At the r2SCAN+rVV10 level, K$_{6}$MgO$_{4}$ (P6$_{3}$mc, hexagonal) shows a net spin moment of 0.0 μB per atom. At the r2SCAN meta-GGA level, Ruddlesden-Popper Sr$_{3}$Cr$_{2}$O$_{7}$ shows a net spin moment of 0.0 μB per atom. At the r2SCAN meta-GGA level, Ta$_{7}$Ru$_{6}$B$_{8}$ (P6/m, hexagonal) shows a net spin moment of 0.0 μB per atom. At the r2SCAN+rVV10 level, RbSbSe$_{2}$ (P$\bar{1}$, triclinic) shows a net spin moment of 0.0 μB per atom. According to r2SCAN meta-GGA, CuHg$_{2}$AlS$_{4}$ (I$\bar{4}$, tetragonal) has a net spin moment of 0.0 μB per atom. At the r2SCAN+rVV10 level, Hg7Cd4PdTe8S4 (P1) shows a net spin moment of 0.0 μB per atom. At the r2SCAN meta-GGA level, V$_{4}$As$_{3}$ (C2/m, monoclinic) shows a net spin moment of 0.0 μB per atom. At the r2SCAN meta-GGA level, KLiTiO$_{3}$ (Cmcm, orthorhombic) shows a net spin moment of 0.0 μB per atom. According to r2SCAN+rVV10, Mn$_{3}$FeGe$_{2}$ (Amm2, orthorhombic) has a net spin moment of 0.0 μB per atom. According to r2SCAN meta-GGA, Tutton salt Cs$_{2}$Mg(SeO$_{4}$)$_{2}$·6H$_{2}$O has a net spin moment of 0.0 μB per atom. According to r2SCAN meta-GGA, L21 Ni$_{2}$ZrIn has a net spin moment of 0.0 μB per atom. At the r2SCAN meta-GGA level, Sc$_{2}$ZrN$_{3}$ (P$\bar{3}$m1, trigonal) shows a net spin moment of 0.0 μB per atom. According to r2SCAN+rVV10, Hg7Cd24WTe32 (P222) (remark: the magnetic order is undecided) has a net spin moment of 0.0 μB per atom. At the r2SCAN+rVV10 level, MgZn2S3 (Cmc21) shows a net spin moment of 0.0 μB per atom. According to r2SCAN+rVV10, Ca3ZnMnO6 (R-3c) has a net spin moment of 0.0 μB per atom. According to r2SCAN meta-GGA, Mn2Co3Al (Cmmm) has a net spin moment of 1.3 μB per atom.